DFT results

Compound & Case & Theory & Remark & Result \\
\hline
interstitial N at the coincidence interface of tetragonal MoSi2(110) with Ru(0001) & Γ = 1/1.24 atoms/nm², 7:19 interface supercell, twisted by 4.2°, Ru lattice strained 1.6% and 1.3% & r²SCAN & not checked against measurements; an idealized interface, with no sites tried inside the Ru; the conductor would break within itself first & free-surface segregation energy from an interstitial site in bulk MoSi2 (negative if bound) (solute on the Ru fracture surface) -4.45 eV \\
interstitial C at the coincidence interface of tetragonal MoSi$_2$(110) with Ti-terminated TiN(111) & one impurity atom per 0.71 nm², near-coincidence match of 4:9 surface cells, in-plane rotation 0.1°, misfit accommodated by straining TiN 0.9% and 0.6% & r²SCAN & not checked against measurements; an idealized interface, with no sites tried inside the TiN; the conductor would break within itself first & E$_{seg}$^FS, interstitial solute from bulk MoSi$_2$ to the TiN fracture surface (negative = bound) -4.56 eV \\
interstitial O at the MoSi$_2$(110)/TaN(0001) coincidence interface (tetragonal MoSi$_2$, Ta-terminated WC-type TaN) & one impurity atom per 0.71 nm², near-coincidence match of 4:9 surface cells, in-plane rotation 0.1°, misfit accommodated by straining TaN 2.8% and 2.5% & r²SCAN & not checked against measurements; an idealized interface, with no sites tried inside the TaN; the host has moments that may be an artifact; the conductor would break within itself first & E$_{seg}$^FS, interstitial solute from bulk MoSi$_2$ to the TaN fracture surface (negative = bound) -7.02 eV \\
interstitial C at the coincidence interface of tetragonal MoSi2(110) with N-terminated wurtzite AlN(000-1) & one impurity atom per 0.71 nm², near-coincidence match of 4:9 surface cells, in-plane rotation 0.1°, misfit accommodated by straining AlN -2.8% and -3.1% & r²SCAN & not checked against measurements; an idealized interface, with no sites tried inside the AlN; the fracture surfaces are metastable; the conductor would break within itself first; includes a transfer of charge that parted faces wouldn't have & E$_{seg}$^FS, interstitial solute from bulk MoSi$_2$ to the AlN fracture surface (negative = bound) -6.10 eV \\